Simulation summary

At the HSE06+BSE level, beta-aluminium titanate shows a binding energy of the lowest direct exciton of 1.135 eV, an energy of the lowest bright exciton of 3.918 eV and a refractive index at 589 nm with excitons of 2.066. Experiment gives it a refractive index of 2.025 (at 589 nm, least principal value). At the HSE06 hybrid DFT level, Ca2RuNi2 (Immm) shows a density of states within about 0.2 eV of the Fermi level of 0.398 states/eV per atom. At the HISS level, Zr3In (Pmmm) shows a lowest optical phonon at the zone centre (negative if imaginary) of 109.9 cm⁻¹. At the GGA-PBEsol level, B6N2P2SbAs (P1) shows an energy of formation of -0.15 eV per atom.